MoCo2B4 (Immm) by r2SCAN => plasma frequency 3.93 eV, rms Fermi velocity 4.31 ×10⁵ m/s, resistivity times mean free path 14.6 ×10⁻¹⁶ Ω m², lowest plasma frequency 3.31 eV, highest plasma frequency 4.54 eV, resistivity times mean free path along best axis 11.4 ×10⁻¹⁶ Ω m²
CsF4 (P21/c) by r2SCAN => field gradient Vzz (Cs) 6.59 ×10²¹ V/m², field gradient's asymmetry (Cs) 0.11, quadrupole coupling size (Cs) 0.546 MHz, highest NQR line (Cs) 0.117 MHz
La$_6$RuIr$_2$Au (R3, #146) by r2SCAN => volume 30.9 Å³/atom
TaPt3Zn2 (P4/mmm) by r2SCAN => mean Bader basin volume (Ta) 13.0 Å³, mean Bader basin volume (Pt) 18.4 Å³, mean Bader basin volume (Zn) 10.4 Å³
Rb3Mg2H7 (I4/mmm) by HSE06 => theoretical band gap 4.25 eV
HfZrCSb (P-3m1) by r2SCAN => interband ε2 (0.5 eV) 35, interband ε2 (0.75 eV) 35, interband ε2 (1 eV) 27, interband ε2 (1.25 eV) 23, interband ε2 (1.5 eV) 24, interband ε2 (2 eV) 18
Ca$_2$PdPt$_3$Sn$_4$ (P$\bar{4}$m2, #115) by r2SCAN => nearest neighbours (Pt–Sn) 2.61 Å, nearest neighbours (Pd–Sn) 2.65 Å, nearest neighbours (Ca–Pd) 3.45 Å
tetragonal KSbF$_6$ (P4$_2$/mcm, #132) by r2SCAN => mean Bader charge (K) 0.94 e, mean Bader charge (Sb) 3.41 e, mean Bader charge (F) -0.73 e
Y2Pt3Ge (R-3m) by r2SCAN => field gradient Vzz (Y) -1.03 ×10²¹ V/m², field gradient's asymmetry (Y) 0.00, field gradient Vzz (Ge) 3.25 ×10²¹ V/m², field gradient's asymmetry (Ge) 0.00, quadrupole coupling size (Ge) 15.4 MHz, highest NQR line (Ge) 2.57 MHz
HfZr6Zn2 (P-1) by r2SCAN => permittivity at 633 nm (ε1) -5.7, permittivity at 633 nm (ε2) 22
TlPuS$_2$ (R$\bar{3}$m, #166) by r2SCAN+rVV10 => sizes of spin moments (with spin-orbit coupling, Pu) 4.54 μB
C$_{34}$H$_{32}$N$_2$S$_2$ (P$\bar{1}$, #2) by r2SCAN+rVV10 shifted to the HSE06 gap => refractive index at 589 nm (at 36° from a) 1.60, refractive index at 589 nm (at 36° from b) 1.98, refractive index at 589 nm (at 45° from c) 3.52
Y$_2$Cu$_2$Ga (Immm, #71) by r2SCAN => field gradient Vzz (Y) 2.21 ×10²¹ V/m², field gradient's asymmetry (Y) 0.54, field gradient Vzz (Cu) 4.48 ×10²¹ V/m², field gradient's asymmetry (Cu) 0.17, quadrupole coupling size (Cu) 23.8 MHz, highest NQR line (Cu) 12.0 MHz
Cs$_2$Zn$_2$O$_3$ (C2/m, #12) by HSE06 => theoretical least direct gap 3.35 eV, theoretical band gap with spin-orbit coupling 3.32 eV
NaBa$_3$Y$_3$Si$_6$O$_{20}$ (Ama2, #40) by r2SCAN => electrons per atom (filled shells, Ba 5p) 5.9, band centre from the valence band top (filled shells, Ba 5p) -9.96 eV, electrons per atom (filled shells, Y 4d) 1.1, band centre from the valence band top (filled shells, Y 4d) -2.38 eV, electrons per atom (filled shells, Si 3p) 0.9, band centre from the valence band top (filled shells, Si 3p) -3.75 eV
Ra$_5$SnI$_5$ (C2/m, #12) by r2SCAN+rVV10 => formation energy -1.53 eV/atom
La$_6$SiAs$_2$S$_3$ (C2/m, #12) by r2SCAN+rVV10 => resistivity times mean free path along worst axis 27.7 ×10⁻¹⁶ Ω m²
Sc$_2$Hf$_3$TiN$_6$ (C2/m, #12) by r2SCAN => shear modulus 183 GPa, Young's modulus 442 GPa, Poisson ratio 0.21, density 9.36 g/cm³, hydrostatic bulk modulus 250 GPa, universal anisotropy index 0.04
RuSn$_2$ (I4/mcm, #140) by r2SCAN => bulk modulus 133 GPa
Ca$_2$ZrPt$_4$Ga$_3$ (P$\bar{4}$m2, #115) by r2SCAN => field gradient Vzz (Ca) 1.14 ×10²¹ V/m², field gradient's asymmetry (Ca) 0.23, quadrupole coupling size (Ca) 1.12 MHz, highest NQR line (Ca) 0.239 MHz, field gradient Vzz (Zr) 4.31 ×10²¹ V/m², field gradient's asymmetry (Zr) 0.00
Y5MgIn6 (Immm) by r2SCAN => interband ε2 (3 eV) 13, interband ε2 (5 eV) 7.0
Mg$_2$Mn$_3$VS$_8$ (C2/m, #12) by r2SCAN => magnetic moment 0.43 μB/atom
Dy3TaO7 (C2221) by r2SCAN shifted to the HSE06 gap => refractive index at 589 nm (along a) 2.05, refractive index at 589 nm (along b) 2.05, refractive index at 589 nm (along c) 1.99
Ca3Ag8 (C2/m) by r2SCAN => formation energy -0.19 eV/atom